First-principles data

4H-SiC [P63mc], Mg on Si's site next to S on C's site, 4H polytype, charge +1, spin 1/2, on the quasi-cubic site of C and the quasi-cubic site of Si, about C1 symmetry, nucleus: Si with 4 C at 1.85 to 1.90 Å, 1.85 Å from the atom with the most spin
functional: hybrid DFT (HSE06)
remark: the isotropic part lacks core polarization
weakest principal silicon-29 hyperfine coupling: 25.3 MHz
²⁹Si hyperfine parameter A2 (principal values ordered by magnitude): 26.2 MHz
²⁹Si principal hyperfine coupling constant of largest magnitude: 26.5 MHz